First-principles data

Ir2Sn3 (P63/mmc), (0001) surface / r2SCAN / work function 4.25 eV
Tl2S5 (P2_12_12_1, orthorhombic) / r2SCAN+rVV10 / calculated band gap 1.82 eV; vs lab value: Tl2S5 (phase not stated): band gap 1.5 eV
W2Mo3Si3 (Ibam, orthorhombic) / r2SCAN / volume 14.2 Å³/atom
beta-CdP2, missing Cd atom / r2SCAN, against HSE06's band edges / defect's donor level, below the conduction-band bottom 1.87 eV / defect's acceptor level, above the valence-band top 0.28 eV / defect's deepest level, from the nearer band edge 0.86 eV
Pd4GaGe3 (Cm) / r2SCAN / density 9.03 g/cm³ / energy above competing phases 106 meV/atom / cohesive energy 4.23 eV/atom / states at Fermi level 0.32 per eV per atom
SrIr (Cmcm, orthorhombic) / r2SCAN / bulk modulus 63 GPa
B2 LiAg (110) surface / the study of adsorption in the RPA (on RPBE's orbitals and structures) / energy of CO on one atom less that at its best other site, in the RPA -0.24 eV
HfTi3C4 (Pm-3m), (100) surface / PBEsol / surface energy 1.85 J/m2
CoTiO3 (R3c, rhombohedral) / r2SCAN / formation energy -2.45 eV/atom; vs lab value: CoTiO3 (trigonal, R-3): formation enthalpy -2.503 eV/atom (298 K)
PtS (P4_2/m, tetragonal) / G0W0 with spin-orbit coupling / calculated band gap 0.85 eV; vs lab value: PtS (P42/mmc): optical gap 0.8 eV (300 K, direct)
LiSbF6 (R-3, rhombohedral) / r2SCAN+rVV10 / net magnetic moment 0.00 μB/atom
Ti6N5 (C2/m, monoclinic) / r2SCAN+rVV10 / density 5.26 g/cm³ / energy above competing phases -30 meV/atom / cohesive energy 6.79 eV/atom / states at Fermi level 0.44 per eV per atom
TiS3 (P2_1/m, monoclinic) / r2SCAN+rVV10 / formation energy -1.17 eV/atom
Zr6Pd7Al16 (Fm-3m, cubic) / r2SCAN / mean energy of a set of vacancies 1.66 eV
NaBi5Ta4O18 (Cm, monoclinic) / HSE06 / calculated least direct gap 4.37 eV / calculated band gap with spin-orbit coupling 3.86 eV / density 9.02 g/cm³ / energy above competing phases 4 meV/atom
Ba24Pt3Ti20SiO72 (P3m1, trigonal) / r2SCAN / density 6.29 g/cm³ / energy above competing phases 13 meV/atom / cohesive energy 6.26 eV/atom
Sr3Ga2O6 (R-3m) / r2SCAN / density 4.63 g/cm³ / energy above competing phases 54 meV/atom / cohesive energy 5.14 eV/atom
Sc2IrGa8 (113) surface (P4/mmm, tetragonal) / RPBE / adsorption energy of whole N2 in RPBE -0.22 eV
Al2SiTe (I-42d), interstitial Cd / the study of a defect (r2SCAN, against HSE06's band edges) / defect's formation energy in mid-gap, under the growth that favours it 2.48 eV / interstitial's formation energy in mid-gap, from its element 2.15 eV
C11b Zr2Pd / PBEsol / bulk modulus 136 GPa
Ca7CdNb16O32 (Cm, monoclinic) / r2SCANh / calculated band gap with spin-orbit coupling 1.62 eV / density 5.69 g/cm³ / energy above competing phases 17 meV/atom
MoRhP (Pnma) / r2SCAN / volume 13.6 Å³/atom
Hf3TaN2 (P63/mmc), neutral N vacancy / r2SCAN / change of the net moment by a vacancy 0.00 μB
LiSc3O4 (100) surface (Pm-3m, cubic) / RPBE / adsorption energy of O by RPBE -1.83 eV / adsorption energy of Cl by RPBE -2.72 eV / adsorption energy of O less that of Cl by RPBE 0.89 eV